Formula & Case & Theory & Remark & C_Q(¹⁷O) [MHz] \\
\hline
a-InGaZnO$_4$ model prepared by cooling at 270 K/ps & O atom (bonded to 2 In, 1 Ga and 1 Zn; to 1 In, 1 Ga and 1 Zn without the defect; 2.81 Å from the defect) at interstitial H (charge -1; as H on metal; nearest metals In at 1.8 Å, In at 2.8 Å, Zn at 3.1 Å, Ga at 3.1 Å and Zn at 3.3 Å) & LAK on r2SCAN geometries & such values missed their lab check; a learned potential made the glass; usually not the lowest form at this charge & 2.37 \\